[r2SCAN+rVV10] Si(110) with a full layer of H, one on each top Si atom, etch step (*Si)(*SiH)2Si(OH) + OH(g) → Si-O-Si, with the radical bridging the two atoms whose bond has parted (OH• breaking the Si-Si chain bond), simulation cell with a 1.25 nm² cross-section parallel to the surface: reaction ZPE change, ΔZPE_rxn (product minus separated reactants) = 0.15 eV
[r2SCAN+rVV10] bare monoclinic HfO2(001), etch step SF4(g) → F (on 1 Hf) + F (on 2 Hf) + SF2 (on 1 O), with the surface's Hf-O parted (SF4 breaking its S-F bond), 1.06 nm² cell (remark: the surface is metastable, as it has a lower form): reaction ZPE change, ΔZPE_rxn (product minus separated reactants) = 0.03 eV